DFT results

Crystal & Space group & System & Functional & Result \\
\hline
Bi1 Fe1 O8 Ta2 & Cm & - & PBEsol & largest spin moment on one atom 3.972 μB \\
Ba2AlTaO6 & Fm-3m & - & r2SCAN & mean electron mass 0.93 electron masses \\
Ge2 Nb1 Ta1 & P4/mmm & - & PBE & volume 18 Å³ per atom \\
Br1 Mo1 P1 & P$\bar{6}$m2 & at 1.5 GPa & PBE+D3(BJ) & change in volume -1.986 % \\